We ran r2SCAN on HSE06 geometries on Ge on Al's site in wurtzite AlN (P63mc) (charge 0, spin 1/2, about Cs symmetry, nucleus: Al with 4 N at 1.86 to 1.89 Å, 3.2 Å from the atom with the most spin) (remark: this charge is never the stable one; the isotropic part lacks core polarization) and found that its ²⁷Al isotropic hyperfine coupling constant is 20.8 MHz and its ²⁷Al anisotropic hyperfine constant b (A∥ = a + 2b) is 1.99 MHz.
When an O atom (bonded to 3 In at 2.05 to 2.15 Å) in a-InGaO (In:Ga = 3:1) (quenched sample no. 1, free of defects) is calculated with HSE06 on r2SCAN geometries (remark: such values missed their lab check; a learned potential made the glass), the ¹⁷O C_Q is 3.49 MHz.
When methanol adsorbed on clean GaN(10-10) (coverage 1.01 per nm², reacted: split into CH3O (on Ga) and H (on N), 1 O-H bond opened) is calculated with ωB97M-V//r2SCAN+rVV10 (remark: not checked against measurements; other products may be lower), the reaction energy for chemisorption from the gas, with reaction at the surface (negative = exothermic) is -2.45 eV.
We ran scalar-relativistic r2SCAN on an isolated pair of neutral F and Zn atoms (lowest electronic state found, spin-unrestricted) and found that its difference between the numbers of majority- and minority-spin electrons at 1 Å is 1, its difference between the numbers of majority- and minority-spin electrons at 1.1 Å is 1, its difference between the numbers of majority- and minority-spin electrons at 1.2 Å is 1, its difference between the numbers of majority- and minority-spin electrons at 1.3 Å is 1, its difference between the numbers of majority- and minority-spin electrons at 1.4 Å is 1 and its difference between the numbers of majority- and minority-spin electrons at 1.5 Å is 1.
When the O-site N dopant in low-density a-InGaZnO4 (5.24 g/cc) (on the site of the oxygen atom that had bonds of 1.83, 1.98 and 2.05 Å to Ga, Zn and In, EF at the bottom of the conduction band, with respect to ½N2 and ½O2) is calculated with HISS (remark: a learned potential made the glass; not checked against measurements, and a related check on crystals missed; a single hole may be bound too weakly; one site in one model), the defect formation energy, q = 0 is 4.68 eV.
When the intermediate in the aqueous cleavage of the In-N bond of In(OH)2(H2O)-NHIn(OH)2(H2O) (a cluster model of InN) by H2O2 (keeping its O-O bond) (3 further explicit waters, etchant at 1 mol/L, a path on which the metal first binds the new group; at this point: with the bond whole and a new group other than water on the metal) is calculated with B3LYP-D4/C-PCM, the In–N distance to the leaving group is 2.178 Å.
We ran transition-state theory on optB88-vdW//r2SCAN+rVV10 on the reaction Si-H* + Mo(MeCp)(CO)2(NO) → Si-Mo(CO)2(NO)* + MeCpH (Mo(MeCp)(CO)2(NO) = dicarbonyl(methylcyclopentadienyl)(nitrosyl)molybdenum) on Si(100)-(2×1) with H-Si-Si-H surface dimers (one H per dimer atom) (lateral cell area 1.18 nm², under 10 Pa of gas) (remark: r2SCAN+rVV10 missed its lab check on sticking probabilities; with estimated vibrations) and found that its decadic logarithm of the rate coefficient in s⁻¹ for reaction out of the adsorbed state at 250 °C is -7.1.
When a freestanding (011)-oriented monoclinic Hf0.5Zr0.5O2 (P21/c) thin film with a thickness of 16 cation layers (bare, with alternating planes of hafnium and zirconium) is calculated with r2SCAN+rVV10 (remark: this method missed its lab check), the expansion (+) or contraction (−) of the 13–14 cation layer spacing relative to bulk (numbering starts at the face with the higher vacuum level) is -2.8 %, the expansion (+) or contraction (−) of the 14–15 cation layer spacing relative to bulk (numbering starts at the face with the higher vacuum level) is 5.5 % and the expansion (+) or contraction (−) of the 15–16 cation layer spacing relative to bulk (numbering starts at the face with the higher vacuum level) is -16.5 %.
When HBr adsorbed at a hydroxylated β-Ga2O3(010) surface with 5.8 singly coordinated and 5.8 bridging OH per nm² (coverage 0.73 per nm², reacted: split into Br (on Ga) and H (on O), 1 Br-H bond opened) is calculated with ωB97M-V//r2SCAN+rVV10 (remark: not checked against measurements; other products may be lower), the reaction energy for chemisorption from the gas, with reaction at the surface (negative = exothermic) is -1.49 eV.
When the reaction Rh(acac)3* → Rh(acac)2* + acac* on Rh(211) (acac: acetylacetonate) is calculated with RPBE//rev-vdW-DF2 (remark: this method puts whole depositions too far uphill), the ΔE_rxn (species adsorbed separately) is -1.22 eV.
When the aqueous Ga(OH)2(H2O)-AsH2 + H3PO4 reaction (Ga–As cleavage, GaAs cluster model) (1 M etchant, 3 more waters treated explicitly, bond from the metal to the incoming group forms first) is calculated with ωB97M-V/SMD//B3LYP-D4 (remark: this method missed its lab check; includes the metal's uptake of water; the metal may hold too few waters), the relative Gibbs energy of the pre-reactive complex (25 °C, separated reactants as zero) is -16.2 kJ mol⁻¹, the activation free energy from the separated reactants to the first transition state (Ga–O bond formation) at 25 °C is 9.5 kJ mol⁻¹, the Gibbs free energy of the first intermediate (bond intact, new non-water ligand on the metal) relative to the separated reactants at 25 °C is -35.5 kJ mol⁻¹, the ΔG(separated reactants → TS2) at 25 °C with 2 H transfers in TS2 is 37.5 kJ mol⁻¹, the Gibbs free energy of the second intermediate (bond intact, new non-water ligand on the metal) relative to the separated reactants at 25 °C is 4.7 kJ mol⁻¹ and the G_rel of the product complex (25 °C, reference: infinitely separated reactants) is -17.0 kJ mol⁻¹.
When an adsorbed W monomer on S-modified Cu(111) (¼ ML S) is calculated with PBEsol (remark: the same calculation in r2SCAN+rVV10 missed its lab check on metal adatoms; the added element's arrangement is assumed), the adsorption energy relative to the free atom (negative = bound) is -7.884 eV.
We ran r2SCAN+rVV10 on the reaction P2(g) → P2* (adsorption of a growth species) on clean GaP(001)-2×4 with mixed dimers (cell area 2.36 nm²) (remark: a bond of the slab itself opens; its k-points omit Γ, so the gap may be too wide) and found that its highest occupied level of the slab (before adsorption, relative to vacuum) is -4.90 eV, its lowest unoccupied level of the slab (before adsorption, relative to vacuum) is -3.42 eV, its highest occupied level of the slab (with the molecule adsorbed, relative to vacuum) is -5.03 eV and its lowest unoccupied level of the slab (with the molecule adsorbed, relative to vacuum) is -3.62 eV.
When the gas-phase dissociative ionization e⁻ + CF2ClI → CF2I + Cl⁺ + 2 e⁻ is calculated with CCSD(T)//ωB97X-D3(BJ), the thermochemical threshold Eth(0 K) is 16.26 eV.
When wurtzite AlN with substitutional Be on 18.8% of cations, charge-compensated by N vacancies on 6.25% of the N sublattice (unstressed single-domain crystal, disorder represented by a single Al39Be9N45 quasirandom cell) is calculated with HSE06 (remark: not checked against measurements), the elastic stiffness constant C11 is 344 GPa, the elastic stiffness constant C12 is 126 GPa, the elastic stiffness constant C13 is 104 GPa, the elastic stiffness constant C33 is 323 GPa and the elastic stiffness constant C44 is 106 GPa.
We ran LAK with a full core hole on r2SCAN geometries on an O atom (neighbours Ga at 1.87 Å (which has 4 O), Zn at 2.01 Å (4 O), In at 2.09 Å (5 O); 2.37 Å from the defect) at an O vacancy (charge +2; the missing O was bonded to 2 In and 1 Zn; nearest metals Zn at 2.1 Å, In at 2.4 Å, In at 2.4 Å, Zn at 3.0 Å and In at 3.3 Å) in amorphous In-Ga-Zn oxide (In:Ga:Zn = 5:1:6) (remark: such values missed their lab check; a learned potential made the glass; includes a lasting rearrangement of the glass) and found that its shift in the O K-edge absorption threshold with respect to the same atom without the defect is -0.54 eV and its shift in the center of gravity of the O K-edge absorption relative to the same atom without the defect is -0.14 eV.
We ran CCSD(T)//ωB97X-D3(BJ) on the gas-phase dissociative ionization e⁻ + SiHFClI → SiHFI⁺ + Cl + 2 e⁻ (remark: not checked against measurements) and found that its thermochemical threshold Eth(0 K) is 12.43 eV.
We ran harmonic transition-state theory on r2SCAN+rVV10//rev-vdW-DF2 on dissociation of adsorbed SiH2F into SiHF* and H* on Si-terminated TaSi2(10-12) (remark: the same calculation in rev-vdW-DF2 missed its lab check on barriers; the surface itself rearranges) and found that its 200 °C forward rate constant, log10(k/s⁻¹) is 10.8, its 300 °C forward rate constant, log10(k/s⁻¹) is 11.1, its 400 °C forward rate constant, log10(k/s⁻¹) is 11.4 and its log10 of the site-normalized backward rate constant in s⁻¹ at unit coverages, 300 °C is 7.7.
When an Ga3≡N• dangling bond near the Si3N4/polar GaN interfaces (1.0 Å into the GaN from interface 2, the N face, (000-1), of GaN against Si3N4, total charge 0, reaction: among the atoms of N• + H2, a step that breaks N-Si and forms N-H and Si-N) is calculated with LC-ωPBE (remark: one path at one site in one model; the dangling bond's spin starts on another atom; not checked against measurements), the initial-state energy relative to the isolated neutral dangling bond and gas-phase H2 is -0.41 eV and the reaction energy from isolated reactants to isolated products is 0.08 eV.
When the wurtzite polymorph of Ga0.75Sc0.25N with 2.08 vacancies per 100 cation sites charge-balanced by 2.08 vacancies per 100 N sites (σ = 0, Ga35Sc12N47 SQS (one configuration), lowest path found for P reversal of 48 f.u., no constraint on the path) is calculated with r2SCAN+rVV10 (remark: not checked against measurements), the ferroelectric switching energy barrier is 88.2 meV per formula unit.
When Mo(321) with adsorbed CH3C(O)CHC(CH2)O is calculated with r2SCAN+rVV10//rev-vdW-DF2 (remark: the same calculation in rev-vdW-DF2 missed its lab check), the formation energy relative to CH4(g), H2O(g) and H2(g) is 2.35 eV.
When Y-O bond scission in Y(OH)2(H2O)-OSi(OH)3 (Y silicate cluster model) by aqueous HF in the presence of H3O⁺ (reactants plus 3 explicit H2O, preformed etchant complex conc. 1 M, incoming group attaches to the metal first) is calculated with LC-ωPBE-D3(BJ)/SMD//B3LYP-D4 (remark: this method missed its lab check; the metal has fewer neighbors than in many solids, so may react far more easily than its film; the metal may hold too few waters; ωB97M-V's barriers on metals are below measured ones; forms with a further bridge, which can be much lower, were left out), the overall free-energy barrier ΔG‡ (25 °C, largest climb from the reactants or any earlier minimum) is 42.5 kJ mol⁻¹ and the log10(k_Eyring/s⁻¹) per bond at 25 °C with 1 mol/L pre-associated etchant is 5.3.
We ran harmonic transition-state theory on r2SCAN+rVV10//rev-vdW-DF2 on the reaction CH* → C* + H* on Si-terminated C54-TiSi2(111) (remark: the same calculation in rev-vdW-DF2 missed its lab check on barriers; the surface itself rearranges) and found that its log10 of the site-normalized backward rate constant in s⁻¹ at unit coverages, 300 °C is 4.3.
We ran PBE0-D3(BJ)//ωB97X-D3(BJ) on ion-pair production in the gas phase (e + NbO(NH2)3 → Nb(NH2)3⁺ + O⁻ + e) (remark: not checked against measurements; a structure keeps a stray imaginary mode) and found that its thermochemical threshold Eth(0 K) is 12.08 eV.
When the initial uptake of HfCl4 after the inhibitor (dimethylamino)trimethylsilane (100 Pa; a full layer wherever it stays) on bare Cu(111) versus amorphous Si2N2O with 1.7 NH2, 3.4 OH and 3.4 NH per nm² (gas-phase precursor at a pressure of 10 Pa) is calculated with transition-state theory on optB88-vdW//r2SCAN+rVV10 (no better than guessing on published processes) (remark: r2SCAN+rVV10 missed its lab check on sticking probabilities; first steps on ideal surfaces, not a film's selectivity; one patch of a glass that a learned potential made; the limits are for a further step that takes 1 s or no time; the slab has a lower form; this approach missed its lab check on selectivity; uptake on Si2N2O may be too low), the lower bound on log10 of the ratio of uptake rates, Cu(111) to Si2N2O, at 150 °C is 14.6, the lower bound on log10 of the ratio of uptake rates, Cu(111) to Si2N2O, at 250 °C is 9.8, the lower bound on log10 of the ratio of uptake rates, Cu(111) to Si2N2O, at 350 °C is 6.5, the upper limit of the log10 uptake-rate ratio Cu(111)/Si2N2O at 150 °C is 22.7, the upper limit of the log10 uptake-rate ratio Cu(111)/Si2N2O at 250 °C is 19.4 and the upper limit of the log10 uptake-rate ratio Cu(111)/Si2N2O at 350 °C is 17.1.
When an O atom (in Cl2MoO; bonded to Mo, and to 2 Co of the surface) of the adsorbed product of the step MoO2Cl2 → MoOCl2* + O* on clean Co(0001) surface (surface coverage 1.19 nm⁻²) is calculated with r2SCAN ΔSCF on r2SCAN+rVV10 geometries (remark: not checked against measurements; the product may have lower forms), the O 1s core-electron binding energy shift (ΔCEBE) relative to O bound to Mo in an isolated MoO2Cl2 molecule once the adsorbate-free substrate's work function is added is -2.83 eV, the initial-state contribution to the O 1s core-level shift relative to O bonded to Mo in gas-phase MoO2Cl2, with the work function of the adsorbate-free surface added is 0.28 eV and the final-state effect on the O 1s core-electron binding energy shift from O bonded to Mo in gaseous MoO2Cl2, with energy scales aligned by adding the adsorbate-free surface's work function is -3.11 eV.
When aqueous Si(OSi(OH)3)(OH)2-NHSiH3 (starting species, no attack yet on the dash-marked bond) is calculated with ωB97M-V/SMD//B3LYP-D4, the Wiberg index of the scissile Si–N bond to the leaving group is 0.79, the IAO atomic charge at the Si centre is 1.92 e, the net atomic charge of the leaving N from IAO population analysis is -1.21 e, the E(HOMO) is -9.941 eV and the lowest virtual orbital energy εL (possibly a diffuse state) is 0.560 eV.
When rock-salt GaN with 18.8% Hf substitution and 6.25% compensating cation vacancies (both per cation site) (fully relaxed Ga36Hf9N48 supercell, one special quasi-random structure) is calculated with HSE06 on r2SCAN+rVV10 geometries (remark: the same calculation in r2SCAN+rVV10 missed its lab check), the ΔE relative to wurtzite is 470.7 meV per formula unit.
We ran RPBE//rev-vdW-DF2 on the reaction Ru(dmbd)* + O* → Ru(CH3C(CH)C(CH2)CH3)* + OH* on Ru(10-11) (dmbd: 2,3-dimethylbutadiene) (remark: this method puts whole depositions too far uphill) and found that its ΔE_rxn (species adsorbed separately) is 0.32 eV.
We ran r2SCAN+rVV10 on Cr(CO)6 adsorbate on a bare α-Al2O3(0001) slab (molecularly adsorbed at 0.73 per nm²) and found that its minimum O-Al distance between adsorbate O and surface Al is 2.12 Å and its largest change in chromium-carbon bond length on adsorption is -0.027 Å.
When one Ne atom on free-standing pristine monolayer 1H-MoSe2 (in its well within the opening) is calculated with HSE06-D3(BJ) on r2SCAN+rVV10 geometries, the calculated band gap at Γ for a periodic sheet of 81 atoms is 1.23 eV.
We ran r²SCAN on the Y_Al substitution in the Mo(110)/amorphous Al2O3/Mo(110) sandwich containing 6.2 extra O per nm² (z = 2.4 Å from the electrode's outer plane, interface 1, 5 O coordination, 8.9×10¹³ cm⁻²) (remark: one site in one model; only its sign was checked against measurements) and found that its ΔΦB,n (> 0 when the effective work function increases) is 0.04 eV.